| compound | system | functional | remark | result |
|---|---|---|---|---|
| La$_2$Si$_2$O$_7$ in non-crystalline form | reaction Si-O + H2S → Si-SH + H-O of one molecule with one Si-O bond, at one 1.66 Å bond picked as typical, with the attacked Si bonded to 4 O, and the leaving O to 2 Si at an angle of 118° to the bond | rev-vdW-DF2 on r2SCAN+rVV10 geometries | the same calculation in r2SCAN+rVV10 missed its lab check on reaction energies; a learned potential made the glass; other bonds change too; the search is unsure in glasses with a metal | Δ$_r$E relative to the infinitely separated molecule and glass, negative if exoergic 1.86 eV |
| clean germanium (001) surface with a 2×1 reconstruction | reaction Si2Cl6(g) → SiCl3* + SiCl3* (dissociative adsorption; the two halves go to opposite ends of two neighbouring dimers) at whichever two nearby dimer atoms give the lowest path (bare Ge and bare Ge), 2.56 nm² cell | HSE06-D3(BJ)//r2SCAN+rVV10 | not checked against measurements | ΔE$_{rxn}$ from the separated reactants to the product -2.50 eV |
| splitting of surface-bound CHOH into surface-bound HCO and one hydrogen adatom on the molybdenum/silicon-terminated (110) face of tetragonal MoSi$_2$ | - | r2SCAN+rVV10//rev-vdW-DF2 | not checked against measurements | reaction energy for separately adsorbed reactants and products -1.00 eV |
| reaction Ti(N(CH3)2)2Cl2* + SiCl3* → Ti(N(CH3)2)2Cl* + SiCl4* on Si-terminated C49-TiSi2(021) (axes a < c < b) | - | rev-vdW-DF2 | this method puts whole depositions too far uphill | reaction energy for separately adsorbed reactants and products 0.81 eV |
| amorphous sp² network of BN | reaction B-N + HCl → B-Cl + H-N of one molecule with one B-N bond, at one 1.51 Å bond picked for a low product, with the attacked B bonded to 3 N, and the leaving N to 3 B at angles of 105° and 135° to the bond | PBE0-D3(BJ) on r2SCAN+rVV10 geometries | the same calculation in r2SCAN+rVV10 missed its lab check on reaction energies; the glass is a bond-switching model; the molecule splits at another bond first | Δ$_r$E relative to the infinitely separated molecule and glass, negative if exoergic -2.64 eV |
| hydroxylated α-Al2O3(0001), with 15.3 bridging OH per nm² | reaction O-AlEt2* + OH → O-AlEt(OH)* + Et (ligand's substitution by a radical; following O-H* + AlEt3 → O-AlEt2* + C2H6; the grafted Al is bonded to one O and one OH of the surface), 1.37 nm² cell | r2SCAN+rVV10 | not checked against measurements | net reaction energy including product desorption, from separated reactants to separated products -2.62 eV |
| H atom transfer from adsorbed CH$_3$CHCH$_2$ to the Al-terminated NiAl(100) surface, leaving CH$_3$CHCH* | - | RPBE//rev-vdW-DF2 | not checked against measurements | reaction energy for separately adsorbed reactants and products 0.25 eV |
| amorphous SiO2 with 4.1 OH per nm² | reaction O-H* + O-Al(OH)2* → (O)2Al(OH)* + H2O (condensation; following O-H* + AlMe3 → O-AlMe2* + CH4 and then O-AlMe2* + H2O → O-AlMe(OH)* + CH4 and then O-AlMe(OH)* + H2O → O-Al(OH)2* + CH4; the grafted Al is bonded to one O and one OH of the surface), 1.45 nm² cell | RPBE//r2SCAN+rVV10 | not checked against measurements; one patch of a glass that a learned potential made | energy of reaction including desorption of the gaseous product 1.23 eV; E$_{rxn}$ to the separated products, at the best site found 0.98 eV; ΔE to the adsorbed products (before desorption) 0.06 eV; energy cost of releasing the product molecule from the surface into the gas phase 1.17 eV |
| reaction Hf(MeCp)N* + H* → HfN* + MeCpH* on Hf/N-terminated HfN(100) | MeCpH: 1-methylcyclopentadiene | rev-vdW-DF2 | this method puts whole depositions too far uphill | reaction energy for separately adsorbed reactants and products 1.20 eV |
| non-crystalline SiOCN with 11 atom % H (represented by Si$_{40}$O$_{40}$N$_{18}$C$_{10}$H$_{14}$) | reaction Si-C + H2S → Si-SH + H-C of one molecule with one Si-C bond, mean over 3 typical bonds | r2SCAN+rVV10 | this method missed its lab check on reaction energies; the glass is a bond-switching model; many such bonds gave no path | Δ$_r$E relative to the infinitely separated molecule and glass, negative if exoergic 0.69 eV |
| Si$_3$H$_8$* → SiH$_3$SiH$_2$* + SiH$_3$* on the (100) face of CoSi, Co/Si-terminated, with 8.5 Cl nm⁻² preadsorbed | 1.17 nm² cell | rev-vdW-DF2 | not checked against measurements; the surface itself rearranges; it may split as it lands; the layer rearranges into a higher form than its reference, and a lower one may exist | reaction energy for separately adsorbed reactants and products 0.76 eV |
| clean MgO(100) slab | ligand transfer O* + Hacnac → O-H* + acnac* (acnac = 4-iminopent-2-en-2-olate), which hands acnac to a top Mg atom (originally bonded to 5 O), 1.41 nm² cell | rev-vdW-DF2//r2SCAN+rVV10 | not checked against measurements; the ligand ends on another atom | ΔE from the separated reactants to the product -0.63 eV |
| reaction SiH3Cl* → SiH3* + Cl* on Si-terminated MnP-type RhSi(011) (axes b < a < c) precovered with 4.4 CH2CHCH2 per nm² | 1.58 nm² cell | rev-vdW-DF2 | not checked against measurements; an adsorbed state may be short-lived; the layer rearranges into a higher form than its reference, and a lower one may exist | reaction energy for separately adsorbed reactants and products -0.31 eV |
| the reaction PH* → H* + P* on Al/Cu-terminated η2-CuAl(001) (axes b < c < a) | - | optB88-vdW//rev-vdW-DF2 | not checked against measurements | reaction energy for separately adsorbed reactants and products -0.53 eV |
| elementary step CF$_3$CHCHC(CF$_3$)O* → CF$_3$CCHC(CF$_3$)O* + H* on the Al/Cu-terminated θ-CuAl$_2$(101) surface | - | RPBE//rev-vdW-DF2 | not checked against measurements; the surface itself rearranges | reaction energy for separately adsorbed reactants and products 0.44 eV |
| dissociation of adsorbed Si$_3$H$_8$ into adsorbed SiH$_3$SiH$_2$ and SiH$_3$ on the Si-terminated (112) surface of tetragonal WSi$_2$ carrying 4.8 CH$_3$ per nm² | 1.24 nm² cell | optB88-vdW//rev-vdW-DF2 | not checked against measurements; the layer rearranges into a higher form than its reference, and a lower one may exist | reaction energy for separately adsorbed reactants and products 0.64 eV |
| O-precovered Rh(211) (7.5 × 10¹⁴ O cm⁻²): O$_2$* → 2 O* | 1.07 nm² cell | r2SCAN+rVV10//rev-vdW-DF2 | not checked against measurements; an adsorbed state may be short-lived; the slab's lower magnetic state isn't used | reaction energy for separately adsorbed reactants and products -1.54 eV |
| reaction Hf(Cp)* → Hf* + (Cp)* on Si-terminated HfSi(210) (axes b < c < a) | - | optB88-vdW//rev-vdW-DF2 | this method puts whole depositions too far uphill | reaction energy for separately adsorbed reactants and products 1.45 eV |
| fluorinated monoclinic HfO2(-111), with 18.3 F per nm² | ligand transfer F* + PCl3 → Cl* + PFCl2, which hands Cl to a top Hf atom (originally bonded to 5 F and 3 O), 1.31 nm² cell | r2SCAN+rVV10 | not checked against measurements; other bonds change too; the product has a lower form; the starting site has a lower form; the surface is metastable, as it has a lower form | reaction energy ΔE = E(separated products) − E(separated reactants) 0.98 eV; reaction energy of the product desorption step 0.85 eV |
| F-terminated Si(110) (one F per surface Si atom) | etch step (*Si)(*SiF)SiF2 + F2(g) → (*Si)SiF3 + *SiF2 (F2 breaking the Si-Si chain bond; once the site has reacted with 1 F2), 1.25 nm² cell | rev-vdW-DF2//r2SCAN+rVV10 | not checked against measurements; a ligand bridges two atoms, which the equation doesn't show; the molecule's second half may instead land elsewhere or escape | reaction energy ΔE$_r$ (product relative to isolated reactants) -6.69 eV |
| a-Si$_3$N$_4$ with coverages of 4.3 nm⁻² for F and 4.3 nm⁻² for NH | etch step (*N)3SiF + HF(g) + NH3(g) → (*N)2SiF2 + *NH + NH3(g) (HF breaking the Si-N back bond, with NH3 as the proton's relay), at the Si that starts bonded to F at 1.58, N at 1.73, N at 1.77 and N at 1.80 Å, whose 1.80 Å bond breaks, 1.16 nm² cell | r2SCAN+rVV10 | not checked against measurements; its edge-sharing tetrahedra may be unusually reactive; one patch of a glass that a learned potential made; one site of one small amorphous model; the surface is metastable, as it has a lower form | reaction energy ΔE$_r$ (free reactants → free products) -2.05 eV; relative energy of the adsorbed product state (separated reactants = 0) -2.64 eV; energy required to desorb the volatile reaction product 0.59 eV |
| the reaction Al(CH3)2Cl* → Al(CH3)2* + Cl* on Al-terminated Al3Ta(110) precovered with 8.6 C per nm² | 1.4 nm² cell | rev-vdW-DF2 | this method puts whole depositions too far uphill; the surface itself rearranges; an adsorbed state may be short-lived; it may split as it lands; the layer rearranges into a higher form than its reference, and a lower one may exist; the layer rearranges into a lower form than its reference; the layer has a lower arrangement that the search missed; may include a further rebuilding of the surface | reaction energy for separately adsorbed reactants and products -0.66 eV |
| bare Ta(110) surface | reaction NMe2* → MeN=CH2* + H* (ligand's decomposition on a metal; following HNMe2 → NMe2* + H), 1.23 nm² cell | RPBE//r2SCAN+rVV10 | not checked against measurements; the starting surface has a lower form | reaction energy to the product, at the best site found -1.29 eV |
| Al$_3$O$_3$N in non-crystalline form | reaction Al-O + H2 → Al-H + H-O of one molecule with one Al-O bond, lowest found in a search over such bonds | rev-vdW-DF2 on r2SCAN+rVV10 geometries | the same calculation in r2SCAN+rVV10 missed its lab check on reaction energies; a learned potential made the glass; the search is unsure in glasses with a metal; the attacked bond doesn't fully break | Δ$_r$E relative to the infinitely separated molecule and glass, negative if exoergic 0.43 eV |
| N$_2$O* dissociation to NO* + N* on Cl/Mo(110) with 8.9 Cl atoms/nm² | 1.12 nm² cell | RPBE//rev-vdW-DF2 | not checked against measurements; the layer rearranges into a higher form than its reference, and a lower one may exist; an adsorbed state may be short-lived | reaction energy for separately adsorbed reactants and products -1.19 eV |
| Y$_2$Si$_2$O$_7$ in non-crystalline form | reaction Si-O + NH3 → Si-NH2 + H-O of one molecule with one Si-O bond, at one 1.64 Å bond picked as typical, with the attacked Si bonded to 4 O, and the leaving O to 1 Si and 2 Y at angles of 121° and 128° to the bond | r2SCAN+rVV10 | this method missed its lab check on reaction energies; a learned potential made the glass; other bonds change too; the search is unsure in glasses with a metal | Δ$_r$E relative to the infinitely separated molecule and glass, negative if exoergic 1.19 eV |
| reaction C6H6* → cyclo[CCHCHCHCHCH]* + H* on Si-terminated Mo5Si3(110) | - | RPBE//rev-vdW-DF2 | not checked against measurements | reaction energy for separately adsorbed reactants and products -0.61 eV |
| Me-amd* + SiCl* formation from SiClN(C(CH$_3$)(NCH$_3$))(CH$_3$)* on (110)-oriented, Co/Si-terminated CoSi$_2$ | Me-amd: N,N'-dimethylacetamidinate | rev-vdW-DF2 | not checked against measurements | reaction energy for separately adsorbed reactants and products -0.54 eV |
| amorphous Si$_2$N$_2$O with surface concentrations [NH$_2$] = 1.7 nm⁻², [OH] = 3.4 nm⁻² and [NH] = 3.4 nm⁻² | etch step (*N)(*O)2SiF + HF(g) → (*O)2SiF2 + *NH (HF breaking the Si-N back bond), at the Si that starts bonded to F at 1.59, O at 1.62, O at 1.62 and N at 1.70 Å, whose 1.70 Å bond breaks, 1.18 nm² cell | r2SCAN+rVV10 | not checked against measurements; its edge-sharing tetrahedra may be unusually reactive; one patch of a glass that a learned potential made; one site of one small amorphous model; the surface is metastable, as it has a lower form | reaction energy ΔE$_r$ (product relative to isolated reactants) -0.77 eV |
| bare AlN (10-10) surface | reaction SiH2Cl2(g) → SiH2Cl* + Cl* (dissociative adsorption; SiH2Cl goes to the N atom and Cl to the Al atom) at two bonded surface atoms (bare Al and bare N), 1.23 nm² cell | rev-vdW-DF2//r2SCAN+rVV10 | not checked against measurements; the path is probably at a poor site | ΔE$_{rxn}$ (separated reactants → product) -3.34 eV |
| hydroxylated β-Ga2O3(010), with 5.8 terminal OH and 5.8 bridging OH per nm² | reaction O-H* + SiH3(NiPr2) → O-SiH3* + HNiPr2 (first ligand exchange), 1.37 nm² cell | r2SCAN+rVV10 | not checked against measurements; other bonds change too | reaction energy after byproduct desorption, relative to the separated reactants -0.69 eV; relative energy of the adsorbed product state before desorption (separated reactants = 0) -1.23 eV; energy cost of releasing the product molecule from the surface into the gas phase 0.54 eV |
| six-coordinate site of α-AlF$_3$(01-12) | ligand transfer F* + Al(C2H5)3 → C2H5* + AlF(C2H5)2, which hands C2H5 to a top Al atom (originally bonded to 6 F), 1.92 nm² cell | ωB97M-V//r2SCAN+rVV10 | not checked against measurements; the product has a lower form | reaction energy ΔE = E(separated products) − E(separated reactants) 0.86 eV; reaction energy of the product desorption step 2.36 eV |